First-principles data

Calculations on a neutral vacancy on the tellurium sublattice in Hf3S4Te2 in P-3m1 (calculated in a cell of 36 atoms) with DFT (r2SCAN) yield an electronic DOS in a window of about ±0.4 eV centered on the Fermi energy of 0.257 states/eV per atom.
Calculations on the (100) face of AuAg8 in I4/mmm (t_film = 17.2 Å) with hybrid DFT (HSE06) (remark: doubtful: it includes the strain energy of another functional's geometry) yield a surface energy per unit area of 0.9 J/m2.
Calculations on the (100) face of ZrNbN in P4/nmm (t_film = 6.6 Å) with r2SCAN+rVV10 yield a surface energy per unit area of 2.7 J/m2.
Calculations on a (010) film of La5FeAg2 (about 12 Å thick (on the ordered crystal's own axes), with Y for the outermost La) with HSE12s yield a computed bandgap energy of 0.0 eV.
Calculations on GaAl3As3Sb in P3m1 with DFT-PBEsol yield an average volume per atom of 24 Å³ per atom.
With DFT-PBEsol, we obtain for LuCuIn in P-62m a formation energy of -0.4 eV per atom.
With DFT (r2SCAN), we obtain for a neutral indium-on-zinc antisite defect in Ag3Zn3In in P6_3/m (28-atom cell, μi = μi(pure element)) a formation enthalpy of 0.3 eV.
Calculations on a silicon substitutional on phosphorus in CaAg4P2 in Cmmm (with 25% silicon) with hybrid DFT (HSE06) yield an electronic DOS in a window of about ±0.4 eV centered on the Fermi energy of 0.197 states/eV per atom.
With DFT (r2SCAN), we obtain for SrHf3N4 in P6_3/mmc a lattice parameter a of 3.252 angstrom and a lattice constant c of 22.33 angstrom.
With optPBE-vdW, we obtain for the (110) surface of CuPtSb in Cmce (9.8 Å film) an electronic DOS in a window of about ±0.2 eV centered on the Fermi energy of 0.438 states/eV per atom.
With DFT-PBEsol, we obtain for FePd3Pt in Cm a FePt4–FePd4 mixing energy (I4/m endmembers as reference) of -8.550 meV/atom, a Voigt-Reuss-Hill Poisson ratio ν_VRH of 0.343, a polycrystalline longitudinal elastic wave velocity vl of 4.835 km s⁻¹, a polycrystalline transverse sound velocity of 2.362 km s⁻¹ and a θD from the mean sound velocity of 326.1 K.
With DFT (r2SCAN), we obtain for a neutral Pd-on-In antisite in Mg3Pd4In2 in P-3m1 (36-atom cell) a mean radial displacement of the defect's first coordination shell (positive outward) of -0.038 angstrom and a largest host-atom relaxation distance of 0.195 angstrom.
With DFT-PBEsol, we obtain for a thin film exposing the (110) face of IrNiCuAl (thickness of about 8 Å, with substitution of the outermost Al by Pt) an electronic DOS in a window of about ±0.2 eV centered on the Fermi energy of 1.076 states/eV per atom.
With DFT (r2SCAN), we obtain for the (001) surface of YVO3 in Pnma (7.8 Å film) a surface energy per unit area of 1.6 J/m2.
Calculations on the (100) surface of YZnSbO in P4/nmm (6.1 Å film) with DFT-PBEsol (remark: doubtful) yield an E_vac − EF of 3.1 eV.
Calculations on the (10-11) face of RuIr4 in R-3m (t_film = 7.0 Å) with DFT-PBEsol yield an electronic DOS in a window of about ±0.2 eV centered on the Fermi energy of 1.135 states/eV per atom.
With DFT (r2SCAN), we obtain for the (001) face of Hf2CrN3 in I4/mmm (t_film = 19.7 Å) an electronic DOS in a window of about ±0.2 eV centered on the Fermi energy of 0.257 states/eV per atom, an electron spin polarization in an energy window around EF of 8.96 % and a maximum site-projected spin moment of 2.850 μ_B.
With rMS-RPBEl, we obtain for the (001) surface of Fe2P in Pnma (12.9 Å film) a total magnetic moment per atom of 0.8 μ_B/atom.
Calculations on neutral interstitial gallium in Mg14CrGa in P-6m2 (32-atom cell, μi = μi(pure element)) with DFT-PBEsol yield a formation enthalpy of 1.1 eV.
With r2SCAN+D3(BJ), we obtain for the (110) surface of BaGaTaO5 in C2/c (10.7 Å film) an EA of 1.3 eV.
With AM05, we obtain for Si substituting for Al (site 1 of 2) in Al2TiO5 in Cmc21 (1 in 12) a total spin moment per cell of 1 μ_B and a maximum site-projected spin moment of 0.468 μ_B.
With OFR2, we obtain for ZrNiGe in Pnma (remark: doubtful: it includes the strain energy of another functional's geometry) a formation energy of -0.8 eV per atom.
Calculations on a neutral selenium-on-mercury antisite defect in Cd2Hg2SeTe3 in Amm2 (calculated in a cell of 32 atoms) with B3LYP yield a computed largest energy gap near the Fermi level of 1.113 eV and a computed ε(lowest unoccupied) − ε(highest occupied) of 1.113 eV.
Calculations on a thin film exposing the (100) face of MgY4In3 (~10 Å thick ({110} of the parent cubic lattice)) with HSE12s yield an electronic DOS in a window of about ±0.2 eV centered on the Fermi energy of 0.617 states/eV per atom.